DFT results

Sc2RhPdGa4 (space group Amm2)
functional: r2SCAN meta-GGA
nearest-neighbour Rh–Ga distance: 2.53 Å
nearest-neighbour Pd–Ga distance: 2.55 Å
nearest-neighbour Sc–Rh distance: 2.75 Å
nearest-neighbour Sc–Pd distance: 2.78 Å